Calculated properties

Formula; Method; Remark; Harmonic-oscillator adsorption free energy at 10 Pa, 200 °C [eV]; Harmonic-oscillator adsorption free energy at 10 Pa, 300 °C [eV]; Harmonic-oscillator adsorption free energy at 10 Pa, 400 °C [eV]
W(110) with adsorbed Al(CH3)Cl2; optB88-vdW//rev-vdW-DF2; "the same calculation in rev-vdW-DF2 missed its lab check on binding energies; some starts fell apart, so it may be short-lived"; -1.05; -0.79; -0.54
AlI on Al/Sc-terminated Al3Sc(111); optB88-vdW//rev-vdW-DF2; the same calculation in rev-vdW-DF2 missed its lab check on binding energies; -0.84; -0.59; -0.35
Cu(111) with adsorbed NCCHO; r2SCAN+rVV10//rev-vdW-DF2; the same calculation in rev-vdW-DF2 missed its lab check on binding energies; 0.14; 0.39; 0.65
AlCp adsorbed on Al-terminated γ-TiAl(110); rev-vdW-DF2; this method missed its lab check on binding energies; -0.80; -0.56; -0.33
SiI4* on Si-terminated C54-TiSi2(111); rev-vdW-DF2; this method missed its lab check on binding energies; 0.53; 0.79; 1.05
C2H4 on Al/Rh-terminated RhAl(110); rev-vdW-DF2; this method missed its lab check on binding energies; 0.08; 0.32; 0.55
NiF2 on Ni/Si-terminated NiSi(111); optB88-vdW//rev-vdW-DF2; "the same calculation in rev-vdW-DF2 missed its lab check on binding energies; some starts fell apart, so it may be short-lived"; -3.07; -2.80; -2.54
Br adatom on N/Ti-terminated TiN(100); rev-vdW-DF2; this method missed its lab check on binding energies; -2.52; -2.32; -2.12